First-principles data

r²SCAN gives BaRh2Al5 [Immm, orthorhombic] a plasma frequency of 4.56 eV, a rms Fermi velocity of 6.08 ×10⁵ m/s, a resistivity times mean free path of 14.8 ×10⁻¹⁶ Ω m², a lowest plasma frequency of 3.73 eV, a highest plasma frequency of 5.76 eV and a resistivity times mean free path along best axis of 9.51 ×10⁻¹⁶ Ω m².